Computed values

CsNb3Bi2Sb3 in P63/mmc by r2SCAN+rVV10 -> enthalpy of formation -0.33 eV/atom